| Compound | Symmetry | Case | Method | Result |
|---|---|---|---|---|
| Fe5CoPt6 | Immm | - | r²SCAN | D(E) averaged from about 0.4 eV below to about 0.4 eV above EF 0.559 states/eV per atom; spin polarization around the Fermi energy -48.60 %; largest on-site spin moment 3.369 μB |
| Nb12MoW3 | I4/mmm | (001) biaxial strain, ε = +0.5% | GGA-PBEsol | D(E) averaged from about 0.4 eV below to about 0.4 eV above EF 1.090 states/eV per atom; elastic strain energy 0.597 meV atom⁻¹; half-trace of the in-plane stress tensor (compression negative) 1.449 GPa |
| Sc3Fe2Co6Ni | R-3m | - | PBEsol+SOC | D(E) averaged from about 0.4 eV below to about 0.4 eV above EF 1.226 states/eV per atom; largest on-site spin moment 2.332 μB; maximum absolute local orbital moment 0.082 μB |
| TiZr3S4Se4 | P3m1 | under an applied pressure of 1 GPa | DFT-LDA | D(E) averaged from about 0.4 eV below to about 0.4 eV above EF 0.276 states/eV per atom |
| Sr2Co2In | Immm | no spin | HSE | D(E) averaged from about 0.4 eV below to about 0.4 eV above EF 0.564 states/eV per atom; ΔE vs. the FM-initialized calculation 1311 meV per Co atom |
| YIrAgAl5 | C2/m | - | HSE | D(E) averaged from about 0.4 eV below to about 0.4 eV above EF 0.278 states/eV per atom |
| AgAu3O4 | P-1 | P-1 atomic arrangement with 46% mixed pairs | r²SCAN | D(E) averaged from about 0.4 eV below to about 0.4 eV above EF 0.254 states/eV per atom |
| VNbTaO6 | P4_2nm | spins antiparallel between neighbouring (001) planes | AM05 | D(E) averaged from about 0.4 eV below to about 0.4 eV above EF 0.398 states/eV per atom; largest on-site spin moment 2.158 μB |
| Ti2ZrMoS8 | P2/m | using the Ti2ZrMoSe8 cell parameters | HSE | D(E) averaged from about 0.4 eV below to about 0.4 eV above EF 0.089 states/eV per atom; spin polarization around the Fermi energy 79.68 %; largest on-site spin moment 1.580 μB |